First-principles data

rhombohedral AlInS3 [R3c] | r²SCAN (remark: doubtful: it includes the strain energy of another functional's geometry) | formation energy per atom -0.9 eV/atom
C16 NiZr2(101) surface [I4/mcm], 6.0-Å-thick slab | PBEsol | density of states N(E) averaged over approximately EF ± 0.2 eV 1.205 states/eV per atom
hexagonal close-packed magnesium(0001) surface, 10.3-Å-thick slab | PBE (remark: doubtful: the k-mesh, or the interpolation on it, may be too coarse) | density of states N(E) averaged over approximately EF ± 0.2 eV 0.446 states/eV per atom
orthorhombic ordered Sn0.25Si0.75O2 [Cmmm] | LDA | calculated largest energy gap near the Fermi level 3.613 eV | calculated energy gap between occupied and unoccupied states 3.613 eV
AgCuS [Cmcm], (010) surface, 10.1 Å film | PBEsol | electron affinity (EA) 4.5 eV
rhombohedral ordered PbS0.2Se0.4Te0.4 [R3m] | PET-OMAD-S (machine-learned potential) | V/N 30 Å^3/atom
cubic Ir2Sr [Fd-3m], silver replacing iridium (AgIr), 1 out of 16 | vdW-DF-cx | density of states N(E) averaged over approximately EF ± 0.4 eV 0.832 states/eV per atom
hexagonal InSc2 [P63/mmc], neutral scandium vacancy (VSc) (11-fold site), Sc-rich limit, 36-atom supercell | PBE | E_form 1.3 eV
Mg8LaPr3 [P-4m2] | PET-OMat-S (machine-learned potential) | V/N 28 Å^3/atom
CrPd3Co2O6 [C2/m], (010) surface, 4.3 Å film | PBEsol | average nearest-neighbor distance 1.880 Å | slab thickness d between the centres of the outermost atoms 2.781 Å | minimum nearest-neighbour distance 1.824 Å
orthorhombic Cu3Ni(110) surface [Pmmm], 8.3-Å-thick slab | PBE | electron work function 4.9 eV
TaRuN [P4/nmm] | PET-OMat-S (machine-learned potential) | lowest ω_opt(Γ) (< 0 if imaginary) 70.17 cm⁻¹